Simulation summary

compound; symmetry; method; result
Ni6AsP; Amm2; r2SCAN meta-GGA; "free-carrier plasma energy without interband screening 4.04 eV; minimum Drude plasma frequency over polarization directions 3.42 eV; lowest volume plasmon energy Ep 19.47 eV; plasmonic quality factor −ε1/ε2 at 633 nm 0.15; absorptance averaged over the solar spectrum in the opaque limit 41 %; fraction of daylight transmitted by a 10-nm-thick film 30 %"
Sc4PbC2S; P-6m2; r2SCAN meta-GGA; "free-carrier plasma energy without interband screening 3.74 eV; minimum Drude plasma frequency over polarization directions 0.27 eV; lowest volume plasmon energy Ep 14.26 eV; threshold photon energy ħω_ib for interband absorption 0.70 eV; absorptance averaged over the solar spectrum in the opaque limit 56 %; fraction of daylight transmitted by a 10-nm-thick film 34 %"
AgAuMg2; Fm-3m, cubic; r2SCAN meta-GGA; "free-carrier plasma energy without interband screening 8.35 eV; lowest volume plasmon energy Ep 7.85 eV; plasmonic quality factor −ε1/ε2 at 633 nm 0.65; absorptance averaged over the solar spectrum in the opaque limit 18 %; fraction of daylight transmitted by a 10-nm-thick film 19 %; interband ε2 averaged over 800–2500 nm 18"
Mg4PdPt5; Pmmm; r2SCAN meta-GGA; "free-carrier plasma energy without interband screening 5.60 eV; minimum Drude plasma frequency over polarization directions 4.21 eV; plasmonic quality factor −ε1/ε2 at 633 nm 0.37; absorptance averaged over the solar spectrum in the opaque limit 32 %; fraction of daylight transmitted by a 10-nm-thick film 25 %; width of the hyperbolic frequency range 0.00 eV"